DFT results

When TiO2:Ga,Li (rutile, 1 Ga_Ti + 1 Li_i in 16 f.u.) (lowest-energy config. found, stress = 0, SG Cm, ideal rutile axes, a ≤ b) is calculated with DFT-PBEsol (remark: the same calculation in r2SCAN+rVV10 missed its lab check; the rutile cell can't hold a distortion that may lower it; undoped rutile TiO2 comes out much too soft), the a-axis soft-mode frequency is 97 cm^-1, the soft-mode frequency (E ∥ b) is 77 cm^-1, the wavenumber of the soft transverse optical phonon polarised along c is 87 cm^-1, the soft-mode share of the a-axis lattice permittivity is 0.15, the relative weight of the soft mode in the phonon part of the permittivity (E ∥ b) is 0.22 and the Δε_soft/ε_ion along c is 0.24.

When a complex of a substitutional Zr impurity at the La site and a H interstitial (Zr_{La}–H_{i}) in hexagonal La2O3 (ground-state structure at each charge state q) is calculated with DFT-r2SCAN (remark: not checked against measurements), the P_min (q = +2, EF at VBM), lowest principal value of the elastic dipole tensor Pij (P > 0 for expansion) is -4.6 eV, the P2 (principal elastic dipole components ordered P1 ≤ P2 ≤ P3, positive = expansive), q = +2, EF = E_VBM is -1.2 eV and the largest principal value of the elastic dipole tensor in charge state +2 with the Fermi level at the VBM (positive for lattice expansion) is 5.5 eV.

When a complex of a substitutional Mg impurity at the In site and a substitutional Zr impurity at the In site (Mg_{In}–Zr_{In}) in bixbyite In2O3 (Ia-3) (charge 0, on the In site with 6 O at 2.18 Å and the In site with 6 O at 2.13 to 2.23 Å, atom: Mg with 6 O at 2.11 to 2.23 Å, part of the defect) is calculated with HSE06 ΔSCF on r2SCAN geometries (remark: such values missed their lab check, which had only other elements; the frozen core may make Mg's shifts 10 to 20% too large), the Mg 2p core-level binding energy shift relative to substitutional Mg on the In site in charge state -1 is 0.50 eV.

We ran DFT-r2SCAN on Nb_W substitutional defect in amorphous W39Si23N38 (averaged over the different sites) (remark: a learned potential made the glass) and found that its Bader charge of Nb is 1.34 e, its volume of the Bader basin of Nb is 13.2 Å3, its magnetic moment on Nb is 0 μ_B and its nearest-neighbour distance from Nb is 2.10 Å.

When the band of the O-H stretch of OH bonded to Si (the lower in wavenumber of 2 such; one mode per cell) at the reacting site after the step Y-O-H* + HfCl4 → Y-O-HfCl3* + HCl (earlier: YCp3 binds at O-H and loses Cp as CpH, then H2O replaces the grafted group's Cp with OH, releasing CpH (twice)) on hydroxylated α-cristobalite SiO2(101) (single silanols, 4.9 OH/nm²) (cell area 1.6 nm²) is calculated with DFT-PBEsol (remark: another conformer than in r2SCAN+rVV10; one OH had gained or lost an atom beforehand, which the equation doesn't show; the product may have lower forms), the mean bond length ⟨r⟩ of the stretching bonds is 0.977 Å.

We ran DFT-r2SCAN on a freestanding 1.24 nm thick membrane with (111) surface orientation, made of TiSi2 (Fddd) (shortest axis a, longest axis c, slab of 20 atomic planes terminated by Si on both sides, cut 0.28 Å above the next Si plane, top face carrying an ordered F layer at 4.4 atoms nm⁻², at 300 K with current in the [1-10] direction, resolved by projection onto atom-centred spheres) and found that its relative contribution of adsorbed fluorine to the ballistic conductance is 0.5 %, its relative contribution of atomic layer 1 from the top (silicon) to the ballistic conductance is 1.7 %, its relative contribution of atomic layer 2 from the top (silicon) to the ballistic conductance is 3.4 %, its relative contribution of atomic layer 3 from the top (silicon) to the ballistic conductance is 3.8 %, its relative contribution of atomic layer 4 from the top (titanium) to the ballistic conductance is 12.0 % and its relative contribution of atomic layer 5 from the top (titanium) to the ballistic conductance is 11.3 %.

When a Ga dangling bond back-bonded to three N atoms near the interface of SiO2 on the polar faces of GaN (0.7 Å into the GaN from interface 1, the Ga face, (0001), of GaN against SiO2, total charge 0, reaction: among the atoms of Ga-F + H2O, a step that breaks Ga-F, Ga-O and Ga-O and forms Ga-O, Ga-O and Ga-F) is calculated with DFT-HSE06 (remark: one path at one site in one model; not checked against measurements), the initial-state energy relative to the isolated neutral passivated site and gas-phase H2O is 0.05 eV and the final-state energy relative to the isolated neutral passivated site and gas-phase H2O is -1.42 eV.

We ran rev-vdW-DF2 on r2SCAN+rVV10 geometries on one He atom in Ta3N5 with an amorphous structure (remark: not checked against measurements; a learned potential made the glass; in some cells counted from a lower form of the glass) and found that its overall diffusion barrier along the optimal minimum-energy path (MEP) through the glass, referenced to the lowest-energy site (5-cell median) is 1.63 eV.